Q: What does r2SCAN give for an O atom (bonded to 1 Ga and 2 Zn; 3.07 Å from the defect) at an O vacancy (charge +2; the missing O was bonded to 2 Ga and 1 Zn; nearest metals Zn at 1.6 Å, Ga at 2.2 Å, Ga at 2.6 Å, Zn at 3.2 Å and Ga at 3.3 Å) in amorphous Ga-Zn-O with Ga:Zn = 1:1 (remark: such values missed their lab check; a learned potential made the glass; includes a lasting rearrangement of the glass; the sign means little, as η is near 1)?
A: The quadrupole coupling C_Q of ¹⁷O is 3.95 MHz and the field-gradient asymmetry η is 1.

Task: estimate the HSE06 on r2SCAN geometries result for an O atom (bonded to 4 In; 3.43 Å from the defect) at interstitial H (charge +1; as a hydroxyl; nearest metals Zn at 2.5 Å, In at 2.8 Å, In at 2.9 Å, In at 2.9 Å and In at 3.0 Å) in non-crystalline In–Ga–Zn oxide with [In]:[Ga]:[Zn] = 10:1:1 (remark: such values missed their lab check; a learned potential made the glass).
Answer: quadrupole coupling C_Q of ¹⁷O -3.28 MHz

Q: What does HSE06 on r2SCAN geometries give for an O atom (bonded to 2 In, 1 Ga and 1 Zn; 2.90 Å from the defect) at interstitial H (charge +1; as a hydroxyl; nearest metals In at 2.5 Å, In at 2.6 Å, In at 2.6 Å, In at 2.7 Å and Ga at 2.8 Å) in amorphous In-Ga-Zn oxide (In:Ga:Zn = 4:1:1) (remark: such values missed their lab check; a learned potential made the glass)?
A: The quadrupole coupling C_Q of ¹⁷O is -2.07 MHz.

Q: What does r2SCAN give for an O atom (bonded to 3 Ga at 1.89 to 1.97 Å) in amorphous Ga-Zn-O with Ga:Zn = 5:1 (defect-free quenched configuration #5) (remark: such values missed their lab check; a learned potential made the glass)?
A: The quadrupole coupling C_Q of ¹⁷O is 5.57 MHz and the field-gradient asymmetry η is 0.05.

Task: estimate the r2SCAN result for an O atom (bonded to 3 Ga; 3.33 Å from the defect) at an O vacancy holding two H (charge 0; as two H on metals; the missing O was bonded to 3 Ga; nearest metals Ga at 2.1 Å, Ga at 2.3 Å, Ga at 2.9 Å, Zn at 3.0 Å and Ga at 3.2 Å) in non-crystalline In–Ga–Zn oxide with [In]:[Ga]:[Zn] = 1:4:1 (remark: such values missed their lab check; a learned potential made the glass; includes a lasting rearrangement of the glass).
Answer: quadrupole coupling C_Q of ¹⁷O 5.91 MHz and field-gradient asymmetry η 0.15

Task: estimate the LAK on r2SCAN geometries result for an O atom (bonded to 1 In and 2 Ga; 3.55 Å from the defect) at an O vacancy (charge 0; the missing O was bonded to 1 In and 2 Ga; nearest metals Ga at 1.3 Å, Ga at 1.4 Å, In at 2.6 Å, Ga at 3.3 Å and In at 3.7 Å) in amorphous In-Ga-O with In:Ga = 1:5 (remark: such values missed their lab check; a learned potential made the glass).
Answer: quadrupole coupling C_Q of ¹⁷O 3.83 MHz

Task: estimate the HSE06 on r2SCAN geometries result for an O atom (bonded to 2 In, 1 Ga and 1 Zn at 1.91 to 2.20 Å) in non-crystalline In–Ga–Zn oxide with [In]:[Ga]:[Zn] = 1:2:1 (defect-free quenched configuration #7) (remark: such values missed their lab check; a learned potential made the glass).
Answer: quadrupole coupling C_Q of ¹⁷O -2.54 MHz

Task: estimate the HSE06 on r2SCAN geometries result for an O atom (bonded to 3 In and 1 Ga at 2.07 to 2.30 Å) in amorphous In-Ga-O with In:Ga = 2:1 (defect-free quenched configuration #5) (remark: such values missed their lab check; a learned potential made the glass).
Answer: quadrupole coupling C_Q of ¹⁷O 2.93 MHz